HSE06 predicts that a neutral Mo vacancy (site 3 of 3) in Mo3SnS6Se2 [P3m1] (36-atom cell) has a D(E) averaged from about 0.4 eV below to about 0.4 eV above E_F of 0.138 states/eV per atom.
r2SCAN gives Mg substituting for Mn in MnCu2In [Fm-3m] (1 in 8) (remark: doubtful) a net spin magnetization integrated over the cell of 28.44 μB.